Calculated properties

Q: What does r2SCAN give for cubic cesium hexachlorotantalate (F-43m) (remark: doubtful)?
A: The hole mass (harmonic mean over directions) is 2.425 m_e.

Q: What does PBEsol give for trigonal FrCsNaSb (P-3m1) (remark: doubtful)?
A: The hole mass (harmonic mean over directions) is 2.300 m_e.

Task: estimate the LAK result for tetragonal ordered Mg0.5Zn0.5O (I-42d) ((001) in-plane biaxial strain of +1.5%).
Answer: hole mass (harmonic mean over directions) 1.139 m_e

Q: What does PBEsol give for tetragonal MgTl2CdF6 (P4/mmm) (under 12 GPa pressure) (remark: doubtful)?
A: The hole mass (harmonic mean over directions) is 0.788 m_e.

Task: estimate the HSE06 result for wolframite-type magnesium tungstate ((001) in-plane biaxial strain of -0.5%) (remark: doubtful).
Answer: hole mass (harmonic mean over directions) 2.326 m_e

Q: What does PBEsol give for triclinic CuFeBr2I2 (P1) ((001) in-plane biaxial strain of +2%)?
A: The hole mass (harmonic mean over directions) is 1.325 m_e, the largest spin moment on one atom is 3.473 μB, the energy relative to the unstrained cell is 0.646 meV/atom and the mean in-plane stress, positive in tension is 0.153 GPa.

Q: What does PBEsol give for tetragonal calcium thioaluminate (I422) (uniaxial strain ε = +0.8% along [100]) (remark: doubtful)?
A: The hole mass (harmonic mean over directions) is 1.099 m_e.

Q: What does rev-vdW-DF2 give for Hf4SnS9Se (P3m1) (at 2 GPa)?
A: The hole mass (harmonic mean over directions) is 0.303 m_e.

Q: What does AM05 give for trigonal Sr2CN2H2 (P-3m1)?
A: The hole mass (harmonic mean over directions) is 1.241 m_e, the elastic constant C11 is 77.85 GPa, the elastic constant C12 is 26.62 GPa, the elastic constant C13 is 33.50 GPa and the elastic constant C33 is 95.85 GPa.

Task: estimate the vdW-DF result for LaH2Br (R-3m) (+0.75% shear strain between [11-20] and [0001]).
Answer: hole mass (harmonic mean over directions) 0.629 m_e

Task: estimate the TASK result for trigonal In3AlGa2P3Sb3 (P31m).
Answer: hole mass (harmonic mean over directions) 0.194 m_e

Q: What does r²SCAN+D3(BJ) give for InGaO3 (Cmc21) (+1% biaxial strain in the (010) plane)?
A: The hole mass (harmonic mean over directions) is 1.478 m_e, the energy relative to the unstrained cell is 1.807 meV/atom and the mean in-plane stress, positive in tension is 2.500 GPa.

Q: What does LDA give for tetragonal RbKSnCl6 (I-4) (remark: doubtful)?
A: The hole mass (harmonic mean over directions) is 2.074 m_e.

Task: estimate the r2SCAN result for CsK2AsO4 (I-42m) (remark: doubtful).
Answer: hole mass (harmonic mean over directions) 3.652 m_e

Q: What does r2SCAN give for monoclinic Cd4GeSiO8 (P2/m) ((010) in-plane biaxial strain of +1.6%) (remark: doubtful: two programs disagree under PBEsol)?
A: The hole mass (harmonic mean over directions) is 1.804 m_e.

Task: estimate the r²SCAN+D3(BJ) result for monoclinic C8H7NO2 (P2_1) (remark: doubtful).
Answer: hole mass (harmonic mean over directions) 2.240 m_e